Compound, Method, Remark, Result
CdS0.75Te0.25/In0.6875Ga0.3125As on Cd0.25Mg0.75Se(110), HSE06+SOC, -, hole barrier from the first layer into the second -0.716 eV; computed first layer's gap 1.42 eV; computed second layer's gap 0.399 eV
CdSSe (Se content 81.25%)/In0.6875Ga0.3125P0.5Sb0.5 interface on a (110) GaSb substrate, HSE06+SOC, -, hole barrier from the first layer into the second -1.10 eV; computed first layer's gap 1.44 eV; computed second layer's gap 0.565 eV
PbZrO3/LaScO3 on PbZrO3(001), a dielectric-dependent hybrid+SOC, -, hole barrier from the first layer into the second 0.754 eV; computed first layer's gap 3.49 eV; computed second layer's gap 6.04 eV
ZnTe/InAs on InAs(110), HSE06+SOC, -, hole barrier from the first layer into the second -0.123 eV; computed first layer's gap 1.99 eV; computed second layer's gap 0.300 eV
GaN/AlGaN (Al content 31.25%) interface on a (0001) AlN substrate, HSE06+SOC, this method failed a lab check: barrier for holes, hole barrier from the first layer into the second 0.273 eV
PbTiO3/K0.5Ag0.5Ta0.75Sb0.25O3 interface on a (001) PrScO3 substrate, a dielectric-dependent hybrid+SOC, -, hole barrier from the first layer into the second 1.15 eV; computed first layer's gap 2.30 eV; computed second layer's gap 3.81 eV
ZnO/Mg0.25Cd0.0625Zn0.6875O interface on a (0001) ZnO substrate, HSE06+SOC, this method failed a lab check: barrier for holes, hole barrier from the first layer into the second 0.235 eV
SrTiO3/LaAl0.25Ga0.75O3 interface on a (001) SrTiO3 substrate, a dielectric-dependent hybrid+SOC, -, hole barrier from the first layer into the second 0.286 eV; computed first layer's gap 3.45 eV; computed second layer's gap 5.95 eV
AlGaN (Al content 62.5%)/InGaN (In content 12.5%) interface on a (0001) GaN substrate, HSE06+SOC, this method failed a lab check: barrier for holes, hole barrier from the first layer into the second -0.500 eV
Ge/Si0.5625Ge0.34375Sn0.09375 interface on a (001) Si0.5625Ge0.34375Sn0.09375 substrate, HSE06+SOC, -, hole barrier from the first layer into the second 0.377 eV; computed first layer's gap 0.709 eV; computed second layer's gap 0.852 eV
In0.125Al0.875N/Al0.875Ga0.125N on AlN(0001), HSE06+SOC, this method failed a lab check: barrier for holes, hole barrier from the first layer into the second 0.256 eV
β-(Al0.25Ga0.75)2O3/β-(Al0.375Ga0.625)2O3 interface on a (−201) β-(Al0.25Ga0.75)2O3 substrate, a dielectric-dependent hybrid+SOC, this method failed a lab check: barrier for holes, hole barrier from the first layer into the second 0.0891 eV
SiGe (Ge content 96.875%)/InAlP (In content 25%) interface on a (110) Ge substrate, HSE06+SOC, -, hole barrier from the first layer into the second 1.48 eV; computed first layer's gap 0.724 eV; computed second layer's gap 2.15 eV
SrTiO3/KNbO3 interface on a (001) KNbO3 substrate, a dielectric-dependent hybrid+SOC, -, hole barrier from the first layer into the second 0.169 eV; computed first layer's gap 3.36 eV; computed second layer's gap 2.89 eV
KNb0.75Sb0.25O3/NaTa0.25Nb0.75O3 interface on a (001) BaTiO3 substrate, a dielectric-dependent hybrid+SOC, -, hole barrier from the first layer into the second -0.194 eV; computed first layer's gap 3.18 eV; computed second layer's gap 3.21 eV
InP0.875Sb0.125/Hg0.375Zn0.625Se on InP(110), HSE06+SOC, -, hole barrier from the first layer into the second 0.448 eV; computed first layer's gap 0.959 eV; computed second layer's gap 1.08 eV
In0.1875Al0.1875Ga0.625N/InGaN (In content 31.25%) interface on a (0001) ZnO substrate, HSE06+SOC, this method failed a lab check: barrier for holes, hole barrier from the first layer into the second -0.334 eV
AlN/AlGaN (Al content 37.5%) interface on a (0001) GaN substrate, HSE06+SOC, this method failed a lab check: barrier for holes, hole barrier from the first layer into the second -0.255 eV
Al0.125Ga0.875N/Al0.375Ga0.625N on GaN(0001), HSE06+SOC, this method failed a lab check: barrier for holes, hole barrier from the first layer into the second 0.130 eV
Ba0.5Ca0.5Zr0.75Ge0.25O3/BiAl0.25Sc0.75O3 on AgNbO3(001), a dielectric-dependent hybrid+SOC, -, hole barrier from the first layer into the second -1.54 eV; computed first layer's gap 5.74 eV; computed second layer's gap 3.36 eV
PbHfO3/PbTiO3 interface on a (001) KTaO3 substrate, a dielectric-dependent hybrid+SOC, -, hole barrier from the first layer into the second -0.303 eV; computed first layer's gap 3.05 eV; computed second layer's gap 2.37 eV
β-(Al0.125Ga0.875)2O3/β-Ga2O3 interface on a (001) β-Al0.5In0.25Ga1.25O3 substrate, a dielectric-dependent hybrid+SOC, this method failed a lab check: barrier for holes, hole barrier from the first layer into the second 0.00303 eV
ZnO/Mg0.125Cd0.125Zn0.75O on ZnO(0001), HSE06+SOC, this method failed a lab check: barrier for holes, hole barrier from the first layer into the second 0.0822 eV
β-(Al0.375Ga0.625)2O3/β-Al0.25In0.25Ga1.5O3 interface on a (001) β-Ga2O3 substrate, a dielectric-dependent hybrid+SOC, this method failed a lab check: barrier for holes, hole barrier from the first layer into the second -0.0360 eV